Calculated properties

DFT (r2SCAN) run on Sc at the Σ11 (113)[1-10] symmetric tilt grain boundary in fcc Cu, 1.18 solute atoms per nm² (remark: this method missed its lab check) finished: solute segregation energy from its most stable site in bulk Cu to the most favourable segregation site (negative for exothermic segregation) = -0.36 eV